First-principles data

[RPBE ΔSCF on r2SCAN+rVV10 geometries] bare Ti(0001), Cl atom (bonded to 3 Ti of the surface; one of 2 alike) of reacted HfCl4 (split into Cl2Hf (on Ti) and 2 × Cl (on Ti)), coverage 0.84 per nm² (remark: not checked against measurements; other products may be lower): Cl 2p3/2 binding energy shift relative to Cl bonded to Hf in gas-phase HfCl₄ (work function of the adsorbate-free surface added) = -2.12 eV
[r2SCAN ΔSCF on r2SCAN+rVV10 geometries] Si(100)-(2×1) with the dangling bond of every dimer atom saturated by one H, Cl atom (bonded to Mo; Cl-Mo 2.27 Å) of intact adsorbed MoOCl4, coverage 0.85 per nm² (remark: not checked against measurements; partly dissociated, with a bond stretched by over 18%; at best metastable, as a reacted form is lower; a bond of the surface opens): EB(Cl 2p3/2) − EB(Cl 2p3/2, Cl bonded to Mo in MoOCl₄ gas) = -2.75 eV, Cl 2p3/2 BE shift, initial-state part (reference: Cl bonded to Mo in gas-phase MoOCl₄) = -1.65 eV, electronic relaxation part of the chlorine 2p3/2 XPS shift, referenced to Cl attached to Mo in MoOCl₄ vapour = -1.10 eV
[HSE06 ΔSCF on r2SCAN+rVV10 geometries] hydroxylated monoclinic HfO₂(001) surface (7.6 bridging OH/nm²), Cl atom (in Cl2HHfO; bonded to Hf; one of 2 alike) of the adsorbed product of the step O-HfCl3* + H2O → O-HfCl2(OH)* + HCl (earlier: HfCl4 binds at O-H and loses Cl as HCl), coverage 0.95 per nm² (remark: not checked against measurements; the product may have lower forms): EB(Cl 2p3/2) − EB(Cl 2p3/2, Cl bonded to Hf in HfCl₄ gas) = -2.72 eV
[PBEsol ΔSCF on r2SCAN+rVV10 geometries] hydroxyl-covered (0001) face of alpha-Al₂O₃ bearing 15.3 bridged OH groups per square nanometre, Cl atom (in Cl4Si2; bonded to Si) of the adsorbed product of the step O-H* + O-Si(SiCl3)Cl2* → (O)2Si(SiCl3)Cl* + HCl (earlier: Si2Cl6 binds at O-H and loses Cl as HCl; SiCl3 = trichlorosilyl), coverage 0.73 per nm² (remark: not checked against measurements; the product may have lower forms): EB(Cl 2p3/2) − EB(Cl 2p3/2, Cl bonded to Si in Si₂Cl₆ gas) = -2.87 eV
[r2SCAN ΔSCF on r2SCAN+rVV10 geometries] (NH₂ + H)/AlN(101̄0) (one Al-NH₂ bond per top Al, one N-H bond per top N), Cl atom (bonded to B) of intact adsorbed BCl3, coverage 1.08 per nm² (remark: not checked against measurements): EB(Cl 2p3/2) − EB(Cl 2p3/2, Cl bonded to B in BCl₃ gas) = -3.62 eV, Cl 2p3/2 BE shift, initial-state part (reference: Cl bonded to B in gas-phase BCl₃) = -2.48 eV, electronic relaxation part of the chlorine 2p3/2 XPS shift, referenced to Cl attached to B in BCl₃ vapour = -1.14 eV
[PBEsol ΔSCF on r2SCAN+rVV10 geometries] bare Ir(111) surface, Cl atom (bonded to W, and to Ir of the surface; Cl-W 2.40 Å, Cl-surface Ir 2.40 Å; one of 2 alike) of intact adsorbed WCl5, coverage 0.98 per nm² (remark: not checked against measurements): Cl 2p3/2 binding energy shift relative to Cl bonded to H in gas-phase HCl (work function of the adsorbate-free surface added) = -3.09 eV
[r2SCAN ΔSCF on r2SCAN+rVV10 geometries] bare W(110), Cl atom (bonded to 3 W of the surface) of the adsorbed product of the step TiCl4 → TiCl3* + Cl*, coverage 0.88 per nm² (remark: not checked against measurements; the product may have lower forms): Cl 2p3/2 binding energy shift relative to Cl bonded to Ti in gas-phase TiCl₄ (work function of the adsorbate-free surface added) = -1.54 eV, Cl 2p3/2 BE shift, initial-state part (adsorbate-free surface WF added, reference: Cl bonded to Ti in gas-phase TiCl₄) = 1.19 eV, Cl 2p3/2 BE shift due to final-state effects, referenced to Cl bound to Ti in TiCl₄ vapor (WF of the adsorbate-free surface added to the BE) = -2.73 eV